gas-phase reaction Al(CH3CH(CH3)O)(CH3)2 + SiCl(OSiH3)3 → Al(CH3)2Cl + Si(OSiH3)3(OCH(CH3)2), second reactant: a molecular model of a chloride; surface modeled: silica
functional: PW6B95-D3(BJ)//ωB97X-D3(BJ)
remark: not checked against measurements
activation enthalpy at 298 K relative to the separated reactants on the singlet surface: -39.9 kJ mol⁻¹

gas-phase ligand exchange between BCl₃ and Si₂H₆ to form BHCl₂ and SiH₃SiH₂Cl
functional: PW6B95-D3(BJ)//ωB97X-D3(BJ)
remark: not checked against measurements
activation enthalpy at 298 K relative to the separated reactants on the singlet surface: 86.9 kJ mol⁻¹

gas-phase reaction BiH2(NHtBu) → BiH2(NH2) + Me2C=CH2
functional: ωB97M-V//PBE0-D3(BJ) in PySCF
remark: not checked against measurements
enthalpy of activation, ΔH‡, at T = 298 K for one step: 262.3 kJ mol⁻¹

gas-phase reaction Lu(OiPr)3 → Lu(OH)(OiPr)2 + propene
functional: CCSD(T)//PBE0-D3(BJ)
remark: not checked against measurements
enthalpy of activation, ΔH‡, at T = 298 K for one step: 277.8 kJ mol⁻¹

the gas-phase abstraction AlH(CH3)2 + H → Al(CH3)2 + H2
functional: PW6B95-D3(BJ)//ωB97X-D3(BJ)
remark: the same calculation in ωB97M-V missed its lab check on activation energies
H(TS) − H(separated reactants) at 298 K on the doublet (S = 1/2) surface: -45.0 kJ mol⁻¹

the gas-phase oxidative addition Rh(EtCp) + NH3 → RhH(EtCp)(NH2)
functional: r2SCAN-D4//ωB97X-D3(BJ)
remark: the same calculation in ωB97M-V missed its lab check on activation energies
TS enthalpy relative to isolated reactants (triplet surface, T = 298 K): -34.6 kJ mol⁻¹

gas-phase reaction BBr3 + HF → BFBr2 + HBr
functional: ωB97M-V//PBE0-D3(BJ)
remark: not checked against measurements; the barrier from the reactants' complex may be much higher
single-step enthalpy barrier at 298 K from separated reactants: 51.3 kJ mol⁻¹
Δ‡G (one step, 298 K, 1 bar, from separated reactants): 91 kJ mol⁻¹
Δ‡G (one step, 500 K, 1 bar, from separated reactants): 119 kJ mol⁻¹
Δ‡G (one step, 700 K, 1 bar, from separated reactants): 147 kJ mol⁻¹

gas-phase reaction TeHCl → Te + HCl
functional: r2SCAN-D4//PBE0-D3(BJ)
remark: not checked against measurements; the products need a change of spin
enthalpy of activation, ΔH‡, at T = 298 K for one step: 146.7 kJ mol⁻¹

gas-phase reaction Sb(OtBu)3 + NH3 → Sb(NH2)(OtBu)2 + tBuOH
functional: ωB97M(2)//PBE0-D3(BJ)
remark: not checked against measurements; the barrier from the reactants' complex may be much higher
single-step enthalpy barrier at 298 K from separated reactants: 58.6 kJ mol⁻¹

the gas-phase reaction HfCl4 + SiF(OH)(OSiH3)2 → Hf(OSiF(OSiH3)2)Cl3 + HCl, second reactant: a molecular model of a silanol beside a fluoride; surface modeled: silica
functional: r2SCAN-D4//ωB97X-D3(BJ)
remark: not checked against measurements; the saddle lies below the separated products; another of the model's groups binds in the highest saddle, which may lie too low
activation enthalpy at 298 K relative to the separated reactants on the singlet surface: -16.5 kJ mol⁻¹

the gas-phase abstraction Ru(PhEt)(chd) + H → Ru(cyclo[C(CH2CH2)CHCHCHCHCH])(chd) + H2, PhEt: ethylbenzene, chd: 1,3-cyclohexadiene
functional: PBE0-D3(BJ)//ωB97X-D3(BJ)
remark: the same calculation in ωB97M-V missed its lab check on activation energies
H(TS) − H(separated reactants) at 298 K on the doublet (S = 1/2) surface: 26.7 kJ mol⁻¹

gas-phase reaction Ru(acac)3 → Ru(acac)2(CH3) + CH3C(O)CHCO, acac: acetylacetonate
functional: r2SCAN-D4//ωB97M-V
remark: the same calculation in ωB97M-V missed its lab check on main-group barriers; the saddle lies below the separated products; a bond opens before this saddle, over an unknown barrier
ΔH‡ at 298 K for one step: 207.6 kJ mol⁻¹